DFT results

According to r2SCAN+rVV10, triethylaluminium adsorbed on a full inhibitor layer of aniline (bound by aniline → C6H6N* + ½ H2; 2.0 per nm²), less one molecule per cell, on bare W(110) (1.48 nm² cell) (remark: not checked against measurements) has a molecular ΔE$_{ads}$ (negative for binding) of -2.55 eV.